{"compound": "GaSe", "system": "neutral Ga vacancy in a sheet, 36-atom cell", "method": "PBEsol", "WF [eV]": 5.66}
{"compound": "NaCl-type lanthanum monoselenide", "system": "(110) face, 12.8 Å film", "method": "rev-vdW-DF2", "WF [eV]": 2.79}
{"compound": "Fe₂BaS₃", "space_group": "Cmcm", "system": "(110) face, 6.6 Å film", "method": "LDA", "remark": "doubtful", "WF [eV]": 3.36}
{"compound": "GeYSbTe₄", "system": "Te-site As (AsTe) (next to 3 Ge and 3 Sb) in a sheet, 1 in 16", "method": "PBE", "remark": "doubtful", "WF [eV]": 5.92}
{"compound": "ordered Zr₀.₂Ti₀.₈N", "space_group": "I4/m", "system": "(001) face, 4.3 Å film", "method": "PBEsol", "WF [eV]": 2.55}
{"compound": "MnSb₄", "space_group": "C2/m", "system": "(110) face, 3.9 Å film", "method": "PBE", "WF [eV]": 4.33}
{"compound": "WMo2", "space_group": "Fmmm", "system": "(010) surface, 8.9 Å film", "method": "PBEsol", "WF [eV]": 4.79}
{"compound": "MoNb", "space_group": "Cmmm", "system": "(010) face, 18.2 Å film", "method": "PBEsol", "WF [eV]": 4.61}
{"compound": "ordered Ti₀.₅Zr₀.₅", "system": "(100) film, about 8 Å thick ({11-20} on the underlying hexagonal axes), with Ga for the outermost Ti", "method": "RPBE", "remark": "doubtful", "WF [eV]": 3.26}
{"compound": "orthorhombic iron tetraboride", "system": "(010) face, 5.3 Å film", "method": "LDA", "remark": "doubtful", "WF [eV]": 6.18}
{"compound": "MnP-type palladium monogermanide", "space_group": "Pnma", "system": "(010) face, 7.1 Å film", "method": "r2SCAN", "WF [eV]": 4.55}
{"compound": "Mo₂WNbTa₂", "space_group": "Cmm2", "system": "(010) face, 6.9 Å film", "method": "PBEsol", "WF [eV]": 4.83}